Calculated properties

Crystal & Symmetry & Functional & Volume [Å3/atom] \\
\hline
Ga$_{4}$Al$_{2}$PBi$_{3}$Sb$_{2}$ & P1 & PET-OMat-S (machine-learned potential) & 30 \\